Simulation summary

We ran LAK on r2SCAN geometries on an O atom (bonded to 2 In and 2 Ga; to 1 In and 2 Ga without the defect; 3.79 Å from the defect) at an O vacancy holding one H (charge -1; as H on metal; the missing O was bonded to 1 In and 2 Ga; nearest metals Ga at 1.7 Å, In at 1.8 Å, Ga at 2.1 Å, Ga at 3.0 Å and Ga at 3.5 Å) in amorphous multicomponent oxide with In, Ga and Zn cations in a mole ratio of 2:3:1 (remark: such values missed their lab check; a learned potential made the glass; the structure isn't a minimum in HSE06; metals trap two of the electrons, and in HSE06 such forms are almost never as stable as charge +1; includes a lasting rearrangement of the glass) and found that its quadrupole coupling C_Q of ¹⁷O is 4.60 MHz.
When an O atom (bonded to 2 Ga and 1 Zn at 1.88 to 2.02 Å) in amorphous Ga-Zn oxide (Ga:Zn = 5:1) (defect-free, quenched sample 3) is calculated with r2SCAN with semicore states (remark: such values missed their lab check; a learned potential made the glass), the quadrupole coupling C_Q of ¹⁷O is 6.13 MHz.
We ran r²SCAN on an O atom (bonded to 1 In and 2 Ga; 3.44 Å from the defect) at interstitial H (charge +1; as a hydroxyl; nearest metals Ga at 2.3 Å, Ga at 2.7 Å, In at 2.7 Å, Ga at 2.8 Å and Ga at 2.9 Å) in In-Ga-O in the amorphous phase (In:Ga at. ratio 1:2) (remark: such values missed their lab check; a learned potential made the glass; includes a lasting rearrangement of the glass) and found that its quadrupole coupling C_Q of ¹⁷O is 4.99 MHz and its field-gradient asymmetry η is 0.29.